Calculated properties

compound & symmetry & system & functional & distance from Mn to its farthest first-shell neighbor [angstrom] & mean lateral strain ε$_{lat}$ [%] \\
\hline
monoclinic MnI$_2$ & C2/m, No. 12 & uniaxially strained by +0.8% along [010] & rev-vdW-DF2 & 2.890 & -0.207 \\